optB88-vdW//r2SCAN+rVV10 run on methylated amorphous SiO2 with 2.8 × 10¹⁴ Si-CH3/cm² and 1.4 × 10¹⁴ OH/cm² (SiOCH model), reaction O-H* + BuCN → O-(BuCN·H)* (BuCN = pentanenitrile), 1.45 nm² supercell (remark: r2SCAN+rVV10 missed its lab check on barriers; one patch of a glass that a learned potential made; the slab may have a lower form) finished: activation energy from the adsorbed state = 2.05 eV, ETS − E(separated reactants) = 0.94 eV